First-principles data

When Mo(CO)6 adsorbed on a full inhibitor layer of octylphosphonic acid (bound by OctPO3H2 + OH* → PC8H18O3* + H2O; 4.1 per nm²), less one molecule per cell, on amorphous SiO2 with 4.1×10¹⁴ OH/cm² (1.45 nm² surface unit cell, gas-phase pressure of 10 Pa) is calculated with transition-state theory on HSE06-D3(BJ)//r²SCAN+rVV10 (remark: not checked against measurements; one patch of a glass that a learned potential made; the reference layer relaxed to a lower form; the slab has a lower form; with estimated vibrations), the log10 θ_eq of the intact molecule at 250 °C, neglecting reactions is -8.4. We ran optB88-vdW//r²SCAN+rVV10 on a full inhibitor layer of (dimethylamino)dimethyl(3,3,3-trifluoropropyl)silane (bound by SiMe2(C2H4CF3)(NMe2) → SiC6H13NF3* + CH3*) on pristine W(110) (1.48 nm² surface unit cell, packing density 1.3 molecules/nm²) (remark: r2SCAN+rVV10 missed its lab check on layers' densities and losses; this form may be reached only by further steps) and found that its average energy change of the reaction per molecule is -2.38 eV. When the reaction O-H* + Si3H8 → O-SiH(SiH3)2* + H2 on amorphous HfO2 with 6.7×10¹⁴ OH/cm² (simulation cell cross-section 1.19 nm²) is calculated with rev-vdW-DF2//r²SCAN+rVV10 (remark: not checked against measurements; one patch of a glass that a learned potential made), the final-state energy with products adsorbed, relative to reactants at infinite separation is -1.19 eV, the energy of the separated products relative to the separated reactants is -1.10 eV and the energy of desorption of the volatile product is 0.09 eV. When bis(tert-butylimido)bis(dimethylamido)molybdenum adsorbed on TiN(111) + 1 ML O (next-layer N sites) + 1/3 ML H (on O) (simulation cell cross-section 1.62 nm²) is calculated with r²SCAN+rVV10, the closest approach of the molecule's N to any surface H atom is 1.49 Å, the relative lengthening of the molecule's most elongated Mo-N bond upon adsorption is 4 % and the total Bader charge of the adsorbed molecule is 0.15 e. When the reaction HfCl4 → HfCl3* + Cl* at a full inhibitor layer of imidazole (bound by imidazole → C3H3N2* + ½ H2; 4.4 per nm²) on pristine Ru(0001) (1.57 nm² surface unit cell, gas-phase pressure of 10 Pa) is calculated with transition-state theory on optB88-vdW//r²SCAN+rVV10 (remark: not checked against measurements; the inhibitors move aside, over an unknown barrier; the product can fall back, so it assumes a further step that takes 1 s; with estimated vibrations), the base-10 logarithm of the per-site net rate in s⁻¹ at 150 °C, assuming no competing reactions is -2.0, the base-10 logarithm of the per-site net rate in s⁻¹ at 250 °C, assuming no competing reactions is -1.6 and the base-10 logarithm of the per-site net rate in s⁻¹ at 350 °C, assuming no competing reactions is -2.1. We ran transition-state theory on optB88-vdW//r²SCAN+rVV10 on TiBr4 adsorbed on a full inhibitor layer of aniline (bound by aniline → C6H6N* + ½ H2; 5.4 per nm²) on pristine Cu(111) (1.48 nm² surface unit cell, gas-phase pressure of 10 Pa) (remark: not checked against measurements; with estimated vibrations) and found that its log10 θ_eq of the intact molecule at 400 °C, neglecting reactions is -9.7.